NiGe3S4 (Pmmm), on the lattice of SnGe3S4 by GGA-PBEsol -> DOS within ~0.2 eV of E$_{F}$ 0.460 states/eV per atom, electron spin polarization in an energy window around E$_{F}$ -15.25 %, largest local magnetic moment (spin contribution) 0.971 μB
LaYSbBi (No. 160), uniaxial strain ∥ [11$\bar{2}$0]: +1% by GGA-PBEsol -> DOS within ~0.2 eV of E$_{F}$ 0.164 states/eV per atom, Fermi-surface average of v$_{F}$ 6.020 10⁵ m/s, E$_{strain}$ 0.593 meV/atom, uniaxial stress σ (positive in tension) 0.594 GPa
MnRuIr$_{4}$ (No. 10) by r²SCAN -> DOS within ~0.2 eV of E$_{F}$ 0.819 states/eV per atom, electron spin polarization in an energy window around E$_{F}$ 17.83 %, largest local magnetic moment (spin contribution) 3.472 μB
Nb$_{6}$InSn (No. 200) by HSE -> DOS within ~0.2 eV of E$_{F}$ 1.014 states/eV per atom
RuRh$_{2}$Al$_{3}$ (No. 123) by r²SCAN (remark: doubtful) -> DOS within ~0.2 eV of E$_{F}$ 0.266 states/eV per atom
TaAu (No. 123) by r2SCAN+SOC -> DOS within ~0.2 eV of E$_{F}$ 0.619 states/eV per atom
ordered Si$_{0.125}$Ge$_{0.875}$ (No. 8) by AM05 -> DOS within ~0.2 eV of E$_{F}$ 0.023 states/eV per atom
CaLaCo4As4 (P4/mmm) by GGA-PBEsol -> DOS within ~0.2 eV of E$_{F}$ 0.613 states/eV per atom, electron spin polarization in an energy window around E$_{F}$ 12.40 %, Hill shear modulus 50.26 GPa, polycrystalline Young's modulus (Hill) 130.2 GPa, C11 206.5 GPa, C12 50.78 GPa
NbAg2 (P6/mmm), +3.38% shear strain between [0001] and [1-100] by r²SCAN -> DOS within ~0.2 eV of E$_{F}$ 0.287 states/eV per atom, Fermi-surface average of v$_{F}$ 5.171 10⁵ m/s, E$_{strain}$ 2.305 meV/atom, shear stress 1.284 GPa
TaMnPd6 (P4/mmm) by r2SCAN-L -> DOS within ~0.2 eV of E$_{F}$ 0.273 states/eV per atom, electron spin polarization in an energy window around E$_{F}$ 27.80 %, largest local magnetic moment (spin contribution) 4.103 μB
CsCl-type lead(II) telluride by r²SCAN -> DOS within ~0.2 eV of E$_{F}$ 0.549 states/eV per atom, Fermi-surface average of v$_{F}$ 5.696 10⁵ m/s
Y3Cu4Al2 (C2/m) by r²SCAN -> DOS within ~0.2 eV of E$_{F}$ 0.619 states/eV per atom
Ta$_{7}$Ru (No. 229) by MS-B86bl -> DOS within ~0.2 eV of E$_{F}$ 1.097 states/eV per atom
NiSi (Pmmn), +5.4% shear strain between [010] and [100] by GGA-PBEsol -> DOS within ~0.2 eV of E$_{F}$ 0.289 states/eV per atom, Fermi-surface average of v$_{F}$ 5.661 10⁵ m/s, E$_{strain}$ 13.42 meV/atom, shear stress 6.984 GPa
LuAu$_{2}$ (No. 191), under uniaxial strain of +3.6% in the [0001] direction, other dimensions fixed by r²SCAN -> DOS within ~0.2 eV of E$_{F}$ 0.539 states/eV per atom, Fermi-surface average of v$_{F}$ 6.385 10⁵ m/s, uniaxial stress σ (positive in tension) 3.599 GPa
SrCaCu$_{2}$As$_{2}$ (No. 164) by rMS-RPBEl -> DOS within ~0.2 eV of E$_{F}$ 0.104 states/eV per atom
Nb$_{4}$Au$_{3}$ (No. 191) by DFT-LDA -> DOS within ~0.2 eV of E$_{F}$ 0.940 states/eV per atom
TaCu$_{5}$ (No. 123) by GGA-PBEsol -> DOS within ~0.2 eV of E$_{F}$ 0.492 states/eV per atom
CrFeH (No. 51), +1.5% (100) biaxial strain by r²SCAN -> DOS within ~0.2 eV of E$_{F}$ 0.745 states/eV per atom, half-trace of the in-plane stress tensor (compression negative) 8.481 GPa
Ta$_{2}$WMoN$_{4}$ (No. 156) by AM05 -> DOS within ~0.2 eV of E$_{F}$ 0.307 states/eV per atom
Fe$_{2}$Pd$_{3}$Ni$_{3}$ (No. 47) by PBEsol+SOC -> DOS within ~0.2 eV of E$_{F}$ 0.808 states/eV per atom, largest local magnetic moment (spin contribution) 3.063 μB, maximum on-site orbital magnetic moment (absolute value) 0.064 μB
TiPtRu$_{2}$ (No. 11) by r2SCAN+rVV10 -> DOS within ~0.2 eV of E$_{F}$ 0.924 states/eV per atom
MgCuO2 (I4mm) by DFT-LDA -> DOS within ~0.2 eV of E$_{F}$ 0.184 states/eV per atom, Fermi-surface average of v$_{F}$ 6.393 10⁵ m/s, C11 282.3 GPa, C12 88.64 GPa, C13 17.91 GPa, C33 37.51 GPa
Fe$_{2}$Ni (No. 71) by optB86b-vdW -> DOS within ~0.2 eV of E$_{F}$ 0.849 states/eV per atom, Fermi-surface average of v$_{F}$ 3.020 10⁵ m/s, electron spin polarization in an energy window around E$_{F}$ -50.38 %, largest local magnetic moment (spin contribution) 2.500 μB